Computed values

formula, system, functional, remark, "Ea(molecular desorption, 250 °C) in the Arrhenius rate law [eV]", log10 of the molecular desorption rate constant in s⁻¹ at 150 °C, log10 of the molecular desorption rate constant in s⁻¹ at 250 °C, log10 of the molecular desorption rate constant in s⁻¹ at 350 °C
a-SiO₂ with a surface OH coverage of 4.1 per nm², "tris(acetylacetonato)ruthenium adsorbed on a full inhibitor layer of acetic acid (bound by AcOH + OH* → C2H3O2* + H2O; 3.4 per nm²), in-plane cell area 1.45 nm²", transition-state theory on HSE06-D3(BJ)//r2SCAN+rVV10, not checked against measurements; crowded by its periodic images; one patch of a glass that a learned potential made; the slab has a lower form; with estimated vibrations, 1.15, 5.6, 8.2, 10.0